Within DD-RSH-CAM with spin-orbit coupling, sillenite-type Bi12GeO20 is found to have a computed band gap of 3.94 eV. Measurements on it find an optical gap of 3.0 eV (absorption edge, approximate). Within HSE, K3As (P63/mmc) is found to have a computed band gap of 0.74 eV.